Crystal & System & Method & Remark & Core-level Ge 3d5/2 binding energy (from the vacuum level of the adsorbate-free surface, calibrated to one measured line) [eV] & Core-level Ge 3d5/2 binding-energy shift (relative to the substrate's own line) [eV] \\
\hline
clean Ge(100)-p(2×2) with buckled dimers & surface Ge atom (bonded to 3 Ge, and to Ta of the adsorbate; 0.2 Å below the adsorbate-free surface's top heavy atom) beside reacted Ta(NMe2)5 (split into C8H24N4Ta (on Ge) and C2H6N (on Ge)), coverage 0.78 × 10¹⁴ cm⁻² & HSE06 ΔSCF on r2SCAN+rVV10 geometries & its lab check passed, but had no case like this; a 3p hole stands in for the 3d one; other products may be lower & 33.66 & -0.16 \\